Measurements on undoped SiC (21R, R3m) find a band gap of 2.86 eV (4.2 K, indirect, exciton gap (exciton binding energy not added)).
Task: estimate the revM11 result for Pd on the Si site (PdSi) (site 7 of 7) in 21R-carborundum (R3m) (dopant: Pd, 4.76%) (remark: doubtful).
Answer: theoretical largest spacing between adjacent energy levels near the Fermi level 4.415 eV and theoretical gap between the highest occupied and lowest unoccupied levels 4.415 eV